Simulation summary

CuMoTi6 in I4/mmm, #139, neutral vacant Mo site (VMo), 32-atom cell, chemical potentials of the pure elements
functional: PBEsol
formation enthalpy: 1.25 eV

AgCl in R3m, #160
functional: GFN1-xTB (tight binding)
computed widest gap in the density of states around EF: 2.655 eV
computed energy gap between occupied and unoccupied states: 2.655 eV
experimental value: AgCl (rock-salt, Fm-3m): band gap = 3.2 eV (300 K, indirect)

Ba2S3Sr(10-10) surface in P-3m1, #164, 11.4 Å thick film
functional: SCAN
remark: doubtful: it includes the strain energy of another functional's geometry
surface energy: 1.02 J m⁻²

C4Ti5W3 in R3m, #160
functional: SOGGA
DOS within ~0.4 eV of EF: 0.676 states/eV per atom

ScSe3Si, Tl substitutional on Si (TlSi) in a sheet, site fraction 1/8
functional: PBEsol
net spin magnetic moment per cell: 1 μB
maximum atom-resolved spin moment: 0.135 μB

theta-Al2O3, Ge substitutional on O (GeO) (site 2 of 3), site fraction 1/36
functional: r²SCAN
unit-cell parameter a: 12.08 angstrom
length of lattice vector b: 2.931 angstrom
c lattice constant: 5.689 angstrom
average distance from the dopant site to its 4 nearest neighbors: 2.372 angstrom
volume change per atom: 3.942 %

Cr3Rh4 in I4/mmm, (100) surface, 3.9 Å film
functional: PBEsol
surface energy: 2.85 J m⁻²

Au2Mg8Pd(001) surface in Immm, #71, 12.5 Å thick film
functional: LDA
E_vac − EF: 3.50 eV

In3LaMgSr3 in R3m, #160
functional: mBEEF
DOS within ~0.4 eV of EF: 0.636 states/eV per atom

AlNiSc in P31m, #157
functional: LDA
DOS within ~0.4 eV of EF: 0.715 states/eV per atom

SSe3SnTa in Pm, #6, free-standing 2D crystal, number of layers: 4
functional: rVV10
remark: doubtful
E_vac − EF: 5.43 eV

Cu3Mn3Se8 in R-3m, #166, neutral Mn antisite on the Cu site (MnCu) (4-fold site), 28-atom cell, chemical potentials of the pure elements
functional: SevenNet-l3i5 (machine-learned potential)
formation enthalpy: -0.39 eV

TiCu2Ga in Fm-3m, (110) surface, 6.3 Å film
functional: r²SCAN
mean nearest-neighbour distance: 2.568 angstrom
distance between the top and bottom atomic planes of the slab: 4.241 angstrom
closest atom–atom distance: 2.546 angstrom

BiBrClO8Sb4Y in I4mm, #107
functional: r²SCAN
polycrystalline transverse sound velocity: 2.559 km/s
Debye temperature (elastic): 334.4 K

F6RbRu(11-20) surface in R-3m, #166, 3.9 Å thick film
functional: HSE06
maximum atom-resolved spin moment: 1.897 μB

Ba3O9Sc2Ta in P-3m1, #164, neutral Ta antisite on the Sc site (TaSc), 30-atom cell, chemical potentials of the pure elements
functional: PBEsol
formation enthalpy: -3.56 eV

Hf3Se4(110) surface in C2/m, #12, 13.7 Å thick film
functional: SCAN+rVV10
computed band gap: 0.00 eV

Co4ScZn in F-43m, #216, neutral Co antisite on the Sc site (CoSc), 24-atom cell, chemical potentials of the pure elements
functional: HSE06
remark: doubtful: it includes the strain energy of another functional's geometry
formation enthalpy: 0.86 eV

InGa5Al2N8 in P-4m2, neutral Al interstitial, 32-atom cell, from the pure elements
functional: optB88-vdW
remark: doubtful: it includes the strain energy of another functional's geometry
formation enthalpy: 6.05 eV

Ge3MoPd2(010) surface in Pmc21, #26, 9.3 Å thick film
functional: r²SCAN
E_vac − EF: 4.27 eV

ordered Hf0.6Zr0.4S1.2Te0.8 in Cm, #8, free-standing 2D crystal, number of layers: 2
functional: r2SCAN+D3(BJ)
E_vac − E_VBM: 5.00 eV

LaRh2(10-10) surface in P63/mmc, #194, 9.3 Å thick film
functional: r²SCAN
mean nearest-neighbour distance: 2.780 angstrom
distance between the top and bottom atomic planes of the slab: 7.851 angstrom
closest atom–atom distance: 2.592 angstrom

HfSe2SnTe2 in P3m1, #156, Br substitutional on Te (BrTe) (next to 3 Hf), site fraction 1/8
functional: r2SCAN+D3(BJ)
DOS within ~0.4 eV of EF: 0.292 states/eV per atom

BaSr3Pd in Cmc21
functional: PBEsol
lowest zone-center optical phonon frequency (negative if imaginary): 30.90 cm-1

AlPtRh2 in I-4m2, #119, neutral vacant Rh site (VRh) (site 2 of 2), 32-atom supercell
functional: PBEsol
DOS within ~0.4 eV of EF: 0.894 states/eV per atom

GeI2La2 in R-3m, #166, free-standing 2D crystal, number of layers: 2
functional: r2SCAN+D3(BJ)-ATM
effective mass of electrons: 0.31 m_e

AlMgPdPt(110) surface in F-43m, #216, 4.4 Å thick film
functional: optB88-vdW
E_vac − EF: 4.06 eV

Cu3Sr(11-20) surface in R-3m, #166, 4.2 Å thick film
functional: rev-vdW-DF2
E_vac − EF: 3.77 eV

CoP2SrV(100) surface in I-4m2, #119, 5.7 Å thick film
functional: PBEsol
mean nearest-neighbour distance: 2.398 angstrom
distance between the top and bottom atomic planes of the slab: 4.362 angstrom
closest atom–atom distance: 2.145 angstrom

CoIrTa(10-10) surface in P63/mmc, #194, 11.0 Å thick film
functional: r²SCAN
DOS within ~0.2 eV of EF: 0.675 states/eV per atom

Hf3Zr5C2N2 in C2
functional: r²SCAN
DOS within ~0.4 eV of EF: 0.457 states/eV per atom
mixing energy relative to Zr4CN and Hf4CN in the I-4m2 structure: -1.604 meV atom⁻¹

Bi3Ca5O12 in P-62m, #189, neutral vacant Ca site (VCa) (9-fold site), 40-atom cell, chemical potentials of the pure elements
functional: r²SCAN
formation enthalpy: 6.21 eV